Simulation summary

With HSE06 on r²SCAN geometries, we obtain for an In atom (bonded to 5 O; to 6 O without the defect; 2.47 Å from the defect) at an O vacancy holding one H (charge +1; as H on metal; the missing O was bonded to 3 In and 1 Zn; nearest metals Zn at 1.8 Å, In at 2.1 Å, In at 2.4 Å, In at 2.5 Å and Ga at 3.6 Å) in amorphous InGaZnO4 (remark: such values missed their lab check, which had only other elements; a learned potential made the glass) a QCC C_Q for In-115 of -207 MHz.